When trigonal intermetallic CaAu2AgZn2 (#164) is calculated with DFT-PBEsol (remark: without LO-TO splitting), the ω_max(Γ) is 198 cm^-1. When trigonal hafnium titanium tin carbide (HfTi2SnC4) (#156) is calculated with DFT-PBEsol (remark: doubtful), the ε_∞ (isotropic average) is 18.36 and the directionally averaged long-wavelength refractive index is 4.285. We ran TM on tetragonal magnesium copper boride (MgCu2B2) (#139) and found that its electronic DOS in a window of about ±0.2 eV centered on the Fermi energy is 0.343 states/eV per atom. We ran HISS on orthorhombic Cs2V2Br5Cl (#38) (remark: not the ground state) and found that its m_e* is 0.85 m_e. When tetragonal AgIn3Sb2Te2 (#115) (+3% biaxial strain in the (001) plane, other dimensions held) is calculated with DFT-r2SCAN, the lowest zone-centre optic mode frequency (negative when imaginary) is 32.22 cm^-1. We ran DFT-PBEsol on tetragonal cesium beryllium arsenide (CsBe4As3) (#123) (remark: doubtful) and found that its low-frequency dielectric constant is 16.5. When ScZrN (P3m1) is calculated with DFT-HSE06, the lowest zone-centre optic mode frequency (negative when imaginary) is 192.4 cm^-1. We ran DFT (LDA) on monoclinic Ag2HgSiS3Te (#8) and found that its ΔE_f is -0.31 eV per atom. When tetragonal In2Au4AsBi (#139) is calculated with MVS, the theoretical E_g is 0.00 eV. We ran PET-OMAD-S (machine-learned potential) on hexagonal InGaBP3 (#186) and found that its volume is 18.6 A^3/atom. When monoclinic cesium indium chloride (CsInCl2) (#15) is calculated with DFT (LDA), the m_e* is 0.52 m_e. When Rb2YScS4 (P-3m1) is calculated with DFT-r2SCAN, the theoretical E_g^dir is 2.916 eV. We ran DFT-PBEsol on rhombohedral YCa2SbO6 (#146) (remark: without LO-TO splitting) and found that its ω_max(Γ) is 702 cm^-1. We ran SevenNet-0 (machine-learned potential) on rhombohedral nickel platinum fluoride (NiPtF6) (#148) (-1.5% biaxial strain in the (10-10) plane) and found that its energy difference ΔE with respect to the unstrained lattice is 1.325 meV per atom and its average in-plane normal stress (+ tensile, − compressive) is -1.091 GPa. When monoclinic Na2MoO2S2 (#15) is calculated with DFT-HSE06 (remark: doubtful: it relaxed to a cell whose proportions differ from the given one's by over 8%), the theoretical E_g is 2.99 eV. We ran DFT-r2SCAN on monoclinic cadmium tin zinc telluride (CdSn2ZnTe4) (#12) and found that its ΔE_f is -0.28 eV per atom. When monoclinic lanthanum mercury hafnium arsenide (LaHgHfAs3) (#11) is calculated with r²SCAN+D3(BJ), the electronic DOS in a window of about ±0.4 eV centered on the Fermi energy is 0.234 states/eV per atom. Experimentally, unstrained TiN (Fm-3m) has a = 4.241 Å (powder, diffraction database). Experimentally, unstrained TiN (face-centred cubic, Fm-3m) has a density of 5.43 g/cm³. We ran DFT-r2SCAN on titanium nitride (+2.4% biaxial strain in the (111) plane) and found that its lattice constant a is 4.280 Å, its mass density is 5.249 g/cm³, its avg. NN distance r_NN is 2.140 Å, its shortest Ti–X distance (X in the first shell) is 2.140 Å, its longest Ti bond length in the first coordination shell is 2.140 Å and its ε_⊥ (normal to the (111) plane) is -1.516 %. We ran PET-MAD-S 1.6 (machine-learned potential) on rhombohedral YInSTe (#160) and found that its Voigt–Reuss–Hill shear modulus is 16.61 GPa, its modulus of elasticity (Hill average) is 43.24 GPa, its C11 is 68.68 GPa, its C12 is 25.52 GPa, its C13 is 25.63 GPa and its C33 is 43.71 GPa. We ran DFT-HSE06 on rhombohedral Ga3AlBAs5 (#160) and found that its theoretical E_g^dir is 0.776 eV. When Sb3AsO4F4 (P1) is calculated with r²SCAN+D3(BJ) (remark: doubtful: it relaxed to a cell whose proportions differ from the given one's by over 8%), the theoretical E_g is 3.87 eV. When tetragonal intermetallic WPt2Cu (#123) (-0.75% biaxial strain in the (100) plane) is calculated with HISS+SOC, the theoretical E_g is 0.00 eV. We ran DFT-PBEsol on trigonal cadmium mercury zinc sulfide (CdHgZn2S4) (#156) and found that its bulk modulus B_0 is 67 GPa. When monoclinic intermetallic NiCo5 (#10) (on the lattice of NiCu5) is calculated with DFT-HSE06, the electronic DOS in a window of about ±0.2 eV centered on the Fermi energy is 0.202 states/eV per atom, the spin polarization near the Fermi level is 2.95 % and the largest on-site spin moment is 2.198 μB. In the lab, Ti0.5Si0.5O2 (alloy) shows a static permittivity of 23 (sol-gel film calcined at 600 C, 0.5 kHz to 13 MHz, approximate). We ran DFT-r2SCAN on tetragonal titanium orthosilicate (#119) (remark: doubtful: two programs disagree under PBEsol) and found that its low-frequency dielectric constant is 14.3. We ran GFN1-xTB (tight binding) on SiSn (P3m1) (+1.2% biaxial strain in the (10-10) plane) and found that its volume is 27.3 A^3/atom. When cubic intermetallic CaLaAu2 (#225) is calculated with DFT-PBEsol, the ρ(300 K) is 22.5 μΩ·cm. When triclinic magnesium cadmium sulfide (MgCdS2) (#1) is calculated with DFT-r2SCAN, the low-frequency dielectric constant is 8.8. We ran DFT-PBEsol on orthorhombic Ag2ZnSiS2Se2 (#42) and found that its volume is 21.8 A^3/atom. When triclinic Cd3Hg3S2Se4 (#1) is calculated with MACE-MPA-0 (machine-learned potential), the volume is 29.3 A^3/atom. When α-krypton difluoride (at 4 GPa) is calculated with r²SCAN+D3(BJ), the lowest zone-centre optic mode frequency (negative when imaginary) is 191.3 cm^-1. When orthorhombic cadmium lead sulfide (CdPb4S5) (#71) is calculated with DFT-PBEsol (remark: without LO-TO splitting), the ω_max(Γ) is 248 cm^-1.